Calculated properties

HSE06+D3(BJ) gives In5GaSe3S3 (P3m1, #156) (biaxial ε_∥ = +1.5%, (0001) plane) a lowest q = 0 optical phonon frequency ν_opt (minus sign if imaginary) of 19.55 cm^-1.
DFT-LDA gives CV2 (P-3m1, #164) (+3.6% shear, axes [0001] and [1-100]) a lowest q = 0 optical phonon frequency ν_opt (minus sign if imaginary) of 218.2 cm^-1.
DFT (r2SCAN) gives Cu4ZnAl (C2/m, #12) (biaxial ε_∥ = -1.5%, (100) plane) (remark: doubtful: it relaxed to a cell whose proportions differ from the given one's by over 8%) a lowest q = 0 optical phonon frequency ν_opt (minus sign if imaginary) of 106.5 cm^-1.
DFT (r2SCAN) gives BeCd2HgSe4 (Pmm2, #25) a lowest q = 0 optical phonon frequency ν_opt (minus sign if imaginary) of 23.87 cm^-1, a lattice thermal conductivity at room temperature, averaged over x, y and z of 1.695 W m⁻¹ K⁻¹ and a direction-averaged lattice contribution to the thermal conductivity at room temperature with every element isotopically pure of 1.713 W m⁻¹ K⁻¹.
DFT (r2SCAN) gives ordered Sn0.1Ge0.2Si0.7 (R3m, #160) a lowest q = 0 optical phonon frequency ν_opt (minus sign if imaginary) of 55.30 cm^-1, a lattice thermal conductivity at room temperature, averaged over x, y and z of 40.20 W m⁻¹ K⁻¹, a lattice thermal conductivity κ_⊥ (normal to c) at room temperature of 50.04 W m⁻¹ K⁻¹, a c-axis lattice thermal conductivity at room temperature of 20.51 W m⁻¹ K⁻¹ and a direction-averaged lattice contribution to the thermal conductivity at room temperature with every element isotopically pure of 45.72 W m⁻¹ K⁻¹.
MACE-MPA-0 (machine-learned potential) predicts that MgO2 (Pa-3) (+3% uniaxial strain along [001], other dimensions held) has a lowest q = 0 optical phonon frequency ν_opt (minus sign if imaginary) of 180.8 cm^-1.
DFT (PBEsol) gives NaAuSe2 (C2/m, #12) a lowest q = 0 optical phonon frequency ν_opt (minus sign if imaginary) of 77.82 cm^-1.
DFT (PBEsol) gives Be2C3 (Pnnm) a lowest q = 0 optical phonon frequency ν_opt (minus sign if imaginary) of 257.5 cm^-1, a ⟨ε_∞⟩ of 7.527 and a mean long-wavelength refractive index of 2.744.